Computed values

When outward diffusion of B at the Ru(10-10) surface (1.4 B atoms/nm², from its most stable site 2.15 to 4.3 Å deep to that up to 2.15 Å deep) is calculated with r2SCAN+rVV10 + harmonic transition-state theory on rescaled rev-vdW-DF2 geometries and vibrations (remark: not checked against measurements), the decimal logarithm of the rate constant k in reciprocal seconds at 200 °C is -7.8, the decimal logarithm of the rate constant k in reciprocal seconds at 300 °C is -4.1 and the decimal logarithm of the rate constant k in reciprocal seconds at 400 °C is -1.6. We ran transition-state theory on r2SCAN+rVV10 on the reaction Si-O + HF → Si-F + H-O of one molecule with one Si-O bond in amorphous Na2Si2O5 (at one 1.57 Å bond picked for a low transition state, with the attacked Si bonded to 4 O, and the leaving O to 1 Si and 3 Na at angles of 94°, 99° and 127° to the bond) (remark: not checked against measurements; a learned potential made the glass; other bonds change too; may be several orders of magnitude too high; the search is unsure in glasses with a metal; includes the molecule's move from another atom, where it may react more easily; rough, as the saddle's unstable mode wasn't resolved; the attacked bond doesn't fully break; a higher saddle may lie on the way; no tunnelling or back reaction) and found that its intrinsic rate constant at 25 °C with the molecule in place at the bond (log10 of the value in s⁻¹) is 11.1. We ran BEEF-vdW + harmonic transition-state theory on rescaled rev-vdW-DF2 geometries and vibrations on inward migration of hydrogen at the Si/Ti-terminated (210) surface of TiSi (axes b < c < a, 1.0 H atoms/nm², from its most stable site on the surface to that up to 2.15 Å deep, no tunneling) (remark: not checked against measurements) and found that its decimal logarithm of the rate constant k in reciprocal seconds at 200 °C is 7.1, its decimal logarithm of the rate constant k in reciprocal seconds at 300 °C is 8.2 and its decimal logarithm of the rate constant k in reciprocal seconds at 400 °C is 8.9. When inward hopping of N at the Al termination of Al₃Ti(110) (the most weakly bound atom of an adsorbed layer of 5.7 N atoms/nm² (4 per cell), with the others left on the surface, from its most stable site up to 2.15 Å deep to that 2.15 to 5 Å deep) is calculated with BEEF-vdW + harmonic transition-state theory on rescaled rev-vdW-DF2 geometries and vibrations (remark: not checked against measurements; a lower route may have been missed), the decimal logarithm of the rate constant k in reciprocal seconds at 200 °C is 0.9, the decimal logarithm of the rate constant k in reciprocal seconds at 300 °C is 3.0 and the decimal logarithm of the rate constant k in reciprocal seconds at 400 °C is 4.5. When inward diffusion of Cl at the Mo/Si-terminated tetragonal MoSi₂(110) surface (1.9 Cl atoms/nm², from its most stable site on the surface to that 2.15 to 4.3 Å deep) is calculated with rev-vdW-DF2 + harmonic transition-state theory (remark: not checked against measurements; a lower route may have been missed; the saddle leads to a state with a displaced host atom), the decimal logarithm of the rate constant k in reciprocal seconds at 200 °C is -89.4, the decimal logarithm of the rate constant k in reciprocal seconds at 300 °C is -71.8 and the decimal logarithm of the rate constant k in reciprocal seconds at 400 °C is -59.5. When inward diffusion of N at the Co/Si-terminated CoSi(100) surface (the most weakly bound atom of an adsorbed layer of 5.1 N atoms/nm² (4 per cell), with the others left on the surface, from its most stable site on the surface to that up to 2.15 Å deep) is calculated with BEEF-vdW + harmonic transition-state theory on rescaled rev-vdW-DF2 geometries and vibrations (remark: not checked against measurements; metastable, as a structure with two adatoms bonded lies lower; the saddle leads to a state with a displaced host atom), the decimal logarithm of the rate constant k in reciprocal seconds at 200 °C is 4.2, the decimal logarithm of the rate constant k in reciprocal seconds at 300 °C is 5.8 and the decimal logarithm of the rate constant k in reciprocal seconds at 400 °C is 6.9. When the reaction Zn-O + H2 → Zn-H + H-O of one molecule with one Zn-O bond in vitreous InGaZnO₄ (at one 1.99 Å bond picked as typical, with the attacked Zn bonded to 4 O, and the leaving O to 3 Zn and 1 In at angles of 107°, 108° and 126° to the bond) is calculated with transition-state theory on r2SCAN+rVV10 (remark: not checked against measurements; a learned potential made the glass; other bonds change too; may be several orders of magnitude too high; the search is unsure in glasses with a metal; reducing the cations instead may be far more favourable; no tunnelling or back reaction), the intrinsic rate constant at 25 °C with the molecule in place at the bond (log10 of the value in s⁻¹) is 1.2 and the reaction rate per bond at 25 °C in equilibrium with a gas reservoir at 1 bar (log10 of the value in s⁻¹) is -19.6. We ran transition-state theory on r2SCAN+rVV10 on the reaction As-Se + HF → As-F + H-Se of one molecule with one As-Se bond in vitreous As₂Se₃ (at one 2.4 Å bond picked as typical, with the attacked As bonded to 3 Se, and the leaving Se to 2 As at an angle of 100° to the bond) (remark: not checked against measurements; a learned potential made the glass; may be several orders of magnitude too high; the highest of 2 saddles; no tunnelling or back reaction) and found that its intrinsic rate constant at 25 °C with the molecule in place at the bond (log10 of the value in s⁻¹) is -11.3 and its reaction rate per bond at 25 °C in equilibrium with a gas reservoir at 1 bar (log10 of the value in s⁻¹) is -11.7. We ran rev-vdW-DF2 + harmonic transition-state theory on inward hopping of F at the Sc termination of ScSi(010) (axes c < a < b, the most weakly bound atom of an adsorbed layer of 10.3 F atoms/nm² (6 per cell), with the others left on the surface, from its most stable site on the surface to that up to 2.15 Å deep) (remark: not checked against measurements; rough, as the saddle is mainly a motion of other atoms; the saddle leads to a state with another adatom moved) and found that its decimal logarithm of the rate constant k in reciprocal seconds at 200 °C is -1.2, its decimal logarithm of the rate constant k in reciprocal seconds at 300 °C is 1.2 and its decimal logarithm of the rate constant k in reciprocal seconds at 400 °C is 2.9. We ran rev-vdW-DF2 + harmonic transition-state theory on in-diffusion of O at Si/Ti-terminated C54-TiSi₂(131) (axes a < b < c, the most weakly bound atom of an adsorbed layer of 5.4 O atoms/nm² (4 per cell), with the others left on the surface, from its most stable site on the surface to that up to 2.15 Å deep) (remark: not checked against measurements; a lower route may have been missed; the saddle leads to a state with another adatom moved) and found that its decimal logarithm of the rate constant k in reciprocal seconds at 200 °C is -5.1, its decimal logarithm of the rate constant k in reciprocal seconds at 300 °C is -2.0 and its decimal logarithm of the rate constant k in reciprocal seconds at 400 °C is 0.2. When outward diffusion of O at the Si/Ti-terminated Ti5Si3(0001) surface (2.1 O atoms/nm², from its most stable site up to 2.15 Å deep to that on the surface) is calculated with r2SCAN+rVV10 + harmonic transition-state theory on rescaled rev-vdW-DF2 geometries and vibrations (remark: not checked against measurements; the slab may have a lower magnetic state), the decimal logarithm of the rate constant k in reciprocal seconds at 200 °C is -4.3, the decimal logarithm of the rate constant k in reciprocal seconds at 300 °C is -1.3 and the decimal logarithm of the rate constant k in reciprocal seconds at 400 °C is 0.8. We ran transition-state theory on r2SCAN+rVV10 on the reaction Si-C + CH3OH → Si-OCH3 + H-C of one molecule with one Si-C bond in SiCO glass without hydrogen (carbon content 9 at.%, represented by Si₄₂C₁₀O₆₄) (at one 1.92 Å bond picked as typical, with the attacked Si bonded to 2 O and 2 C, and the leaving C to 4 Si at angles of 100°, 110° and 113° to the bond) (remark: not checked against measurements; the glass is a bond-switching model; may be several orders of magnitude too high; no tunnelling or back reaction) and found that its intrinsic rate constant at 25 °C with the molecule in place at the bond (log10 of the value in s⁻¹) is -51.0 and its reaction rate per bond at 25 °C in equilibrium with a gas reservoir at 1 bar (log10 of the value in s⁻¹) is -51.1. When outward diffusion of O at the Si-terminated PtSi(011) surface (axes b < a < c, 1.3 O atoms/nm², from its most stable site up to 2.37 Å deep to that on the surface) is calculated with RPBE + harmonic transition-state theory on rescaled rev-vdW-DF2 geometries and vibrations (remark: not checked against measurements; metastable, as a structure with a displaced host atom lies lower; the saddle leads to a state with a displaced host atom), the decimal logarithm of the rate constant k in reciprocal seconds at 200 °C is 2.5, the decimal logarithm of the rate constant k in reciprocal seconds at 300 °C is 4.3 and the decimal logarithm of the rate constant k in reciprocal seconds at 400 °C is 5.6. We ran transition-state theory on r2SCAN+rVV10 on the reaction Sn-O + HF → Sn-F + H-O of one molecule with one Sn-O bond in vitreous ZnSnO₃ (at one 2.05 Å bond picked for a low transition state, with the attacked Sn bonded to 6 O, and the leaving O to 3 Sn at angles of 109° and 144° to the bond) (remark: not checked against measurements; a learned potential made the glass; the search is unsure in glasses with a metal; rough, as the saddle's unstable mode wasn't resolved; the attacked bond doesn't fully break; no tunnelling or back reaction) and found that its intrinsic rate constant at 400 °C with the molecule in place at the bond (log10 of the value in s⁻¹) is 11.1 and its intrinsic rate constant at 900 °C with the molecule in place at the bond (log10 of the value in s⁻¹) is 11.8. When the reaction Si-N + HCl → Si-Cl + H-N of one molecule with one Si-N bond in Si₅₂N₅₆H₁₆ model of Si-rich a-SiN:H with 13% hydrogen content (at one 1.73 Å bond picked as typical, with the attacked Si bonded to 1 H, 2 N and 1 Si, and the leaving N to 3 Si at angles of 108° and 127° to the bond) is calculated with transition-state theory on r2SCAN+rVV10 (remark: not checked against measurements; the glass is a bond-switching model; may be several orders of magnitude too high; the highest of 2 saddles; rough, as the saddle's unstable mode wasn't resolved; the attacked bond doesn't fully break; a higher saddle may lie on the way; no tunnelling or back reaction), the intrinsic rate constant at 25 °C with the molecule in place at the bond (log10 of the value in s⁻¹) is -18.8 and the reaction rate per bond at 25 °C in equilibrium with a gas reservoir at 1 bar (log10 of the value in s⁻¹) is -19.2. We ran transition-state theory on r2SCAN+rVV10 on the reaction Ge-Ge + H2 → Ge-H + H-Ge of one molecule with one Ge-Ge bond in amorphous GeSe (at one 2.7 Å bond picked for a low transition state, with the attacked Ge bonded to 3 Se and 1 Ge, and the leaving Ge to 2 Se and 2 Ge at angles of 101°, 113° and 127° to the bond) (remark: not checked against measurements; a learned potential made the glass; other bonds change too; may be several orders of magnitude too high; no tunnelling or back reaction) and found that its intrinsic rate constant at 25 °C with the molecule in place at the bond (log10 of the value in s⁻¹) is 6.8 and its reaction rate per bond at 25 °C in equilibrium with a gas reservoir at 1 bar (log10 of the value in s⁻¹) is -7.6.